Simulation summary

According to r2SCAN, Au-197 Mossbauer data on Y₂AuGa (No. 11) has a quadrupole splitting (Au) of 3.43 mm/s, a field gradient Vzz (Au) of 32.2 ×10²¹ V/m² and a field gradient's asymmetry (Au) of 0.16.
According to r2SCAN, MgAl₄S₇ (No. 31) (remark: signs depend on the cell's orientation) has an ions' part of the Pockels coefficient (r23) of 0.98 pm/V, an ions' part of the Pockels coefficient (r33) of -0.55 pm/V, an ions' part of the Pockels coefficient (r13) of 0.65 pm/V, an ions' part of the Pockels coefficient (r51) of 0.77 pm/V and an ions' part of the Pockels coefficient (r42) of 0.11 pm/V.
According to DD-RSH-CAM, hydrogen at an interstitial site in lead titanium oxide (No. 15) has a transition level below conduction band (+1/0) of 0.97 eV and a transition level below conduction band (0/-1) of 0.89 eV.
According to r2SCAN, ScIr₄CuGa₂ (No. 123) has a quadrupole coupling size (Ir) of 88.3 MHz and a highest NQR line (Ir) of 46.3 MHz.
At the r2SCAN level, HfAuAl₂ (No. 123) shows a field gradient Vzz (Hf) of 3.83 ×10²¹ V/m², a field gradient's asymmetry (Hf) of 0.00, a quadrupole coupling size (Hf) of 312 MHz, a highest NQR line (Hf) of 66.9 MHz, a field gradient Vzz (Au) of 20.4 ×10²¹ V/m² and a field gradient's asymmetry (Au) of 0.00.
At the r2SCAN level, millerite (nickel monosulfide) (No. 160) (remark: The state that began with all its spins parallel has lost its moments, and lies 4.7 meV per spin above this order in r2SCAN, which is far less than parallel spins do in the model. So its spins don't follow the model, and none of these values can be relied on) shows a Neel temperature of 199 K, a mean field temperature of 332 K, a Curie Weiss temperature of -360 K, a magnon bandwidth of 349 meV and a fastest magnon speed of 160 km/s. When NiS (hexagonal, P63/mmc) is measured, the Néel temperature is 263 K. When NiS (β, NiAs type, P63/mmc) is measured, the Curie-Weiss temperature is -3000 K (powder, approximate, fit 300-750 K, magnetic susceptibility).
At the r2SCAN level, Ga5As3S3 (Pmm2) shows a rms displacement at 298 K (Ga, a) of 0.099 Å, a rms displacement at 298 K (Ga, b) of 0.095 Å, a rms displacement at 298 K (Ga, c) of 0.101 Å, a rms displacement at 298 K (As, a) of 0.089 Å, a rms displacement at 298 K (As, b) of 0.089 Å and a rms displacement at 298 K (As, c) of 0.091 Å.
At the r2SCAN level, Ti₅Zn (No. 65) shows an electrons outside the atoms per formula unit of 0.48.
At the r²SCAN+rVV10 level, Cs₃AuTe₂ (No. 167) shows a quadrupole coupling size (Au) of 668 MHz and a highest NQR line (Au) of 334 MHz.
At the r2SCAN level, MoNiPt₂ (No. 139) shows a spin wave stiffness of 283 meV Å² and an exchange stiffness of 0.78 pJ/m.
At the r2SCAN level, DyHg₃ (No. 194) shows a width of hyperbolic range of 0.00 eV.
At the r²SCAN+rVV10 level, TiSi₂(010) [Cmcm] deposited on BaPd(010) [Cmcm] (remark: the work of separation and contact potential missed their lab checks) shows a work of separation of 1.28 J/m² and a contact potential of 2.78 eV.